First-principles data

At the GGA-PBEsol level, a neutral single vacancy in hexagonal diamond elemental silicon (48-atom cell, from the pure elements) shows a defect formation enthalpy ΔHf of 3.4 eV. Experimentally, Si (Fd-3m) has a vacancy formation energy of 3.6 eV (error 0.2 eV). At the LDA level, the (001) face of B1 yttrium(III) nitride (4.9 Å film) shows a calculated bandgap of 0.6 eV. In experiments on bulk YN (Fm-3m), the band gap is 1.5 eV. At the GGA-PBEsol level, the (001) face of NiSn (Pnma, orthorhombic) (8.7 Å film) shows a WF of 4.2 eV. At the MACE-MPA-0 (machine-learned potential) level, MgInPO5 (P21/c, monoclinic) shows a bulk modulus of 59 GPa.